crystal; space group; case; method; surface energy [J/m^2]
CaLaCd2; Fm-3m; (110) surface, 8.1 Å film; DFT (PBEsol); 0.8
niobium arsenide(100) surface; I4_1md, No. 109; 8.6 Å thick film; PET-OMAD-S (machine-learned potential); 2.4